According to optB88-vdW//rev-vdW-DF2, decomposition of adsorbed CH3C(C)O to adsorbed CH3CO and adsorbed atomic carbon on the Pt(111) surface (remark: the same calculation in rev-vdW-DF2 missed its lab check) has an activation energy from the adsorbed reactant of 1.07 eV.